DFT results

r²SCAN+rVV10 run on Ni4OsTa3Te4 (P2/m) finished: theoretical density = 10.70 g/cc, ΔE vs. competing phases = 55 meV per atom, cohesion energy = 5.62 eV per atom, total density of states (TDOS) at E_F = 0.48 per eV per atom
r²SCAN+rVV10 run on Mn3P2S7 (P3m1) finished: net magnetization = 0.00 Bohr magnetons per atom
DFT-r2SCAN run on ScRhW3O12 (R-3), (2-1-13) surface finished: surface energy γ = 0.67 J m-2
DFT-r2SCAN run on MgBe2H6 (C2/c) finished: ΔE vs. competing phases = 11 meV per atom